Simulation summary

crystal	space group	case	theory	remark	result
α-quartz germania	P3₁21, trigonal	Pᵢ	DD-RSH-CAM	this charge state isn't settled	nearest-neighbor P-O distance (charge state +5) 1.49 Å; nearest-neighbor P-O distance (charge state +4) 1.51 Å; nearest-neighbor P-O distance (charge state +1) 1.52 Å; nearest-neighbor P-O distance (charge state -1) 1.54 Å
pristine Si(100) in the p(2×2) buckled-dimer reconstruction after an uptake of 13.5 F atoms nm⁻²	-	recoil ejection of F from the surface, kick along the outward normal to the F atom, which has 1 F-Si bond to the surface and is outermost, 1.18 nm² cell at 0 K, one trajectory after a recoil of 7.563 eV	r2SCAN molecular dynamics	-	force pulling the F atom back toward the surface at 6.35 fs 3.80 eV/Å; force pulling the F atom back toward the surface at 13.66 fs 3.36 eV/Å; force pulling the F atom back toward the surface at 22.48 fs 2.65 eV/Å; force pulling the F atom back toward the surface at 33.31 fs 1.54 eV/Å; force pulling the F atom back toward the surface at 46.34 fs 0.91 eV/Å; force pulling the F atom back toward the surface at 61.37 fs 0.51 eV/Å
gaseous BH2(NCO)	-	name: (isocyanato)borane	ωB97M-V//ωB97X-D3(BJ)	-	E(cation, optimized) − E(cation, neutral geometry) -0.28 eV
self-trapped holes (a peroxide at charge +2) in amorphous In-Zn oxide (In:Zn = 2:1)	-	on atoms within a few Å of an O site at the top of the valence band, originally bonded to Zn at 1.88 Å, Zn at 1.90 Å, In at 2.05 Å	HISS	a learned potential made the glass; not checked against measurements, and a related check on crystals missed; a single hole may be bound too weakly; one site in one model; includes a lasting rearrangement of the glass; a lower form of another sort isn't counted	effective U of the defect -1.11 eV
Al(N(CH3)2)2(acac) adsorbed on Al-terminated RuAl(100)	-	acac: acetylacetonate	detailed balance with unit sticking on optB88-vdW//rev-vdW-DF2	the same calculation in rev-vdW-DF2 missed its lab check on binding energies	log10 of the rate constant for desorption in s⁻¹ at 200 °C -16.3; log10 of the rate constant for desorption in s⁻¹ at 300 °C -9.6; log10 of the rate constant for desorption in s⁻¹ at 400 °C -5.0
stack of α-In2Se3-type In2S3 (fourfold side up), α-In2Se3-type In2S3 (fourfold side down) and α-In2Se3-type In2S3 (fourfold side down) (bottom to top) in AcBbA BaAcB AbBcA stacking	-	sites lettered from the bottom, anions in capitals	optB86b-vdW	not checked against measurements; rough, as the gap is nearly or fully closed	mean electrostatic potential at the atomic positions in layer 2 referenced to that in layer 1 (bottom layer counted first) 126.6 mV; mean electrostatic potential at the atomic positions in layer 3 referenced to that in layer 2 (bottom layer counted first) -1163.2 mV
AlMe3 adsorbed on hydroxylated rutile SnO2(110), with 4.7 terminal OH and 4.7 bridging OH per nm²	-	coverage 0.78 per nm², reacted: split into AlCH3 (on O) and C2H6 (unbound), 2 Al-C bonds opened and 1 C-C bond formed	rev-vdW-DF2//r2SCAN+rVV10	not checked against measurements; electrons probably enter the slab's conduction band, so it's sensitive to the cell and method; depends on the slab's thickness; counts from the monomer, though the vapour can be largely dimers; other products may be lower	E_ads for reactive adsorption from the gas phase (negative if exothermic) -2.64 eV
SiCl3N(C(CH3)(NCH(CH3)2))(CH(CH3)2) adsorbed on Si-terminated CoSi2(111)	-	-	rev-vdW-DF2	this method missed its lab check; a lower, chelated state may have been missed	adsorption energy E_ads (negative = bound) -0.35 eV; E_f vs. CH₄(g), NH₃(g), SiH₄(g), HCl(g) and H₂(g) 3.37 eV
ZnO:Hf (P6_3mc, N_Hf = 5.9×10²⁰ cm⁻³, substitutional on 1.39% of the Zn sublattice)	-	periodic array of neutral dopants, at the undoped r2SCAN lattice, no spin-orbit coupling	TASK on r2SCAN geometries	not checked against measurements	Fermi-surface band velocity as a fraction of the undoped band's, corrected for folding by the dopant superlattice 1; Bloch character of the unfolded band at the Fermi energy 98 %; Hf-derived fraction of the band at the Fermi level E_F 0.6 %; pre-doping band weight on the replaced atom at E_F 0.6 %
β-Ga₂O₃ (space group C2/m) doped with 1.6×10²¹ cm⁻³ Hf (4.17% substitution on the Ga sublattice)	-	periodic array of neutral dopants, site beside 6 O, at the undoped r2SCAN lattice, site symmetry m, no spin-orbit coupling	TASK on r2SCAN geometries	not checked against measurements	centroid of the Hf d resonance in the conduction band with respect to the VBM 6.76 eV; minimum energy E_min of the Hf d-derived band in the CB (vs. VBM) 6.23 eV; top of the Hf d states in the conduction band, measured from the valence band maximum 7.11 eV; occupancy of the Hf d level in the conduction band 0.0 %; dopant (Hf) contribution to the Hf d level within the conduction band (CB) 58 %
amorphous In-Ga-Zn oxide (In:Ga:Zn = 2:3:1)	-	O atom (bonded to 3 In; 3.95 Å from the defect) at an O vacancy (charge +2; the missing O was bonded to 1 In and 2 Ga; nearest metals In at 2.2 Å, Ga at 2.2 Å, Ga at 2.3 Å, In at 3.4 Å and Zn at 3.4 Å)	r2SCAN	such values missed their lab check; a learned potential made the glass	¹⁷O quadrupolar coupling constant C_Q 5.33 MHz; η (EFG) 0.61
amorphous InGaZnO4 (cooled at 270 K/ps)	-	In atom (bonded to 6 O at 2.05 to 2.28 Å), defect-free, quenched sample 4	LAK on r2SCAN geometries	such values missed their lab check, which had only other elements; a learned potential made the glass	C_Q (e²qQ/h) of ¹¹⁵In -242 MHz